First-principles data

PBEsol+SOC predicts that Hf6C5 in C2/m, No. 12 (remark: doubtful: it includes the strain energy of another functional's geometry) has an E_form of -0.98 eV/atom. PBEsol predicts that SnWSe5 in I4mm has an E_form of 0.16 eV/atom. PBE predicts that ordered Al0.6In0.4P0.6Sb0.4 in Cm, No. 8 has an E_form of -0.30 eV/atom. PBE predicts that ordered InGa0.5Al0.5O3 in P-6m2, No. 187 has an E_form of -1.97 eV/atom. LDA gives Sr2TiSnO6 in P4/mmm, No. 123 an E_form of -3.06 eV/atom. MS2 predicts that In2Al2N3P in Pm, No. 6 (remark: doubtful: it includes the strain energy of another functional's geometry) has an E_form of -0.31 eV/atom. PBE+D3(BJ) gives TiSn3Se8 in P-3m1 an E_form of -0.53 eV/atom. r2SCAN predicts that Pt3CoSiGe3 in Pm, No. 6 has an E_form of -0.45 eV/atom. PBE+D3(BJ) gives W3VSe2Te6 in Pm, No. 6 an E_form of -0.24 eV/atom. PBEsol predicts that Nb4CN3 in Cmmm, No. 65 has an E_form of -1.08 eV/atom. PBE gives TiVO4 in P2, No. 3 an E_form of -2.68 eV/atom. PBEsol gives LiBiSn2O6 in R3, No. 146 an E_form of -1.59 eV/atom. rSCAN predicts that VNbC2 in P-6m2, No. 187 (remark: doubtful: it includes the strain energy of another functional's geometry) has an E_form of -0.49 eV/atom. MACE-MPA-0 (machine-learned potential) gives Ba3TiO5 in I4/mcm, No. 140 an E_form of -3.01 eV/atom. PET-OMat-S (machine-learned potential) gives BiInP2 in Cm, No. 8 an E_form of 0.18 eV/atom. PBEsol predicts that CoZnO2 in P-6m2, No. 187 has an E_form of -0.96 eV/atom. SevenNet-0+D3(BJ) (machine-learned potential) predicts that Sc5AlN6 in C2/m, No. 12 has an E_form of -1.97 eV/atom. rev-vdW-DF2 gives GaVSn2 in R3m, No. 160 an E_form of 0.24 eV/atom. LDA gives MgPt3N3F3 in Pm an E_form of -0.79 eV/atom. LDA predicts that Sn3ZnS4 in P3m1, No. 156 has an E_form of -0.44 eV/atom. PBEsol gives AuIn3 in Immm an E_form of -0.06 eV/atom. PBE gives YSc2N3 in P-3m1, No. 164 an E_form of -1.81 eV/atom. r2SCAN gives zinc-blende NbN in F-43m an E_form of -0.86 eV/atom. Experiment gives NbN (hexagonal) a formation enthalpy of -56.8 kcal/mol. r2SCAN gives CoSi in Pnma, No. 62 (remark: doubtful: it includes the strain energy of another functional's geometry) an E_form of -0.41 eV/atom. When CoSi (P213) is measured, the formation enthalpy is -100.4 kJ/mol (298 K).